optB88-vdW//r2SCAN+rVV10 predicts that the reaction OMe* + SiMe3(NMe2) → NMe2* + SiMe3(OMe) (SiMe3(NMe2) = (dimethylamino)trimethylsilane) on α-cristobalite SiO2(101) surface with 4.9 OCH3 groups per nm² (1.63 nm² cell) (remark: r2SCAN+rVV10 missed its lab check on barriers; a lower, reacted state exists) has an activation barrier relative to the adsorbed state of 1.83 eV.
ωB97M-V//r2SCAN+rVV10 predicts that the reaction N-H* + HfCl4 → N-HfCl3* + HCl on amorphous Si3N4 with 4.3 F and 4.3 NH per nm² (1.16 nm² cell) (remark: r2SCAN+rVV10 missed its lab check on barriers; its edge-sharing tetrahedra may be unusually reactive; one patch of a glass that a learned potential made; the slab has a lower form) has an activation barrier relative to the adsorbed state of 1.35 eV and an apparent barrier (transition state vs. separated reactants) of 0.27 eV.
RPBE//r2SCAN+rVV10 predicts that the ligand transfer F* + Si(CH3)4 → CH3* + SiF(CH3)3, which hands CH3 to a top Al atom (originally bonded to 5 F) on five-coordinate site of α-AlF3(01-12) (1.92 nm² cell) (remark: r2SCAN+rVV10 missed its lab check on barriers) has an Ea from the adsorbed state of 1.32 eV, an energy of the transition state relative to the isolated reactants of 1.45 eV, a reverse activation energy from the adsorbed products of 0.70 eV and an overall activation energy with desorption included, taken as the largest climb from any state to a later one of 1.45 eV.
r2SCAN+rVV10 predicts that the reaction AsH2C(CH3)3(g) → AsHC(CH3)3* + H* (dissociative adsorption) at the two atoms of one dimer (bare Si and bare Si) on otherwise H-saturated Si(001)(2×1) (2.36 nm² cell) (remark: this method missed its lab check on barriers) has an Ea from the adsorbed state of 0.43 eV, an apparent activation energy (TS relative to the separated reactants) of -0.85 eV and a reverse activation energy of 1.90 eV.
rev-vdW-DF2//r2SCAN+rVV10 predicts that the reaction GeH4(g) → GeH3* + H* (dissociative adsorption) at the two atoms of one dimer (bare Ge and bare Ge) on clean Si0.5Ge0.5(001)-(2×1) strained to Si (−2.0%) (2.36 nm² cell) (remark: r2SCAN+rVV10 missed its lab check on barriers; one random arrangement of the alloy) has an Ea from the adsorbed state of 0.72 eV, an apparent activation energy (TS relative to the separated reactants) of 0.43 eV, a reverse activation energy of 1.73 eV and an overall activation energy, largest rise from any state to a later one of 0.72 eV.
rev-vdW-DF2//r2SCAN+rVV10 predicts that the reaction O-H* + AlMe3 → O-AlMe2* + CH4 (first ligand exchange) on hydroxylated anatase TiO2(001) with 4.7×10¹⁴ cm⁻² terminal OH groups (1.28 nm² cell) (remark: r2SCAN+rVV10 missed its lab check on barriers) has an Ea from the adsorbed state of 0.32 eV and an apparent activation energy (TS relative to the separated reactants) of -0.86 eV.
HSE06-D3(BJ)//r2SCAN+rVV10 gives the etch step CH3Cl(g) → CH3 (on 1 O) + Cl (on 1 Ti) (CH3Cl breaking its C-Cl bond) on clean TiO2-terminated (001) surface of tetragonal SrTiO3 (1.21 nm² cell) (remark: not checked against measurements) an Ea from the adsorbed state of 1.50 eV, an energy of the transition state relative to the isolated reactants of 0.79 eV and a reverse activation energy of 2.38 eV.
r2SCAN+rVV10 gives the reaction Hf(NEtMe)4 → HfC12H32N4(H)* (in which the surface's O-H bond parts, with what it took from the surface in brackets; Hf(NEtMe)4 = tetrakis(ethylmethylamido)hafnium) at a full inhibitor layer of aniline (bound by aniline + OH* → C6H6N* + H2O; 4.2 per nm²) on amorphous HfO2 with 6.7 OH per 100 Å² of surface (1.19 nm² cell) (remark: not checked against measurements; a surface atom is drawn up, over an unknown barrier; an unconfirmed saddle; crowded by its periodic images; one patch of a glass that a learned potential made) an activation barrier relative to the adsorbed state of 2.06 eV.